| Crystal | Symmetry | System | Method | Heat of solution of Sr [eV] | Heat of solution of Sr at saturation [eV] | Change of volume by one atom of Sr [Å³] |
|---|---|---|---|---|---|---|
| orthorhombic Hf₄SiC₂ | Cmcm | dilute solid solution of strontium | r²SCAN | 3.00 | 3.03 | 13.7 |
| orthorhombic Ti₄BN₂ | Cmcm | dilute solid solution of strontium | r²SCAN | 4.61 | 4.61 | 14.4 |
| Co3Pd | P63/mmc | dilute Sr solute | r²SCAN | 3.50 | 5.61 | 18.9 |
| orthorhombic HfNbC | Pmn2₁ | dilute solid solution of strontium | r²SCAN | 4.10 | 4.10 | 8.8 |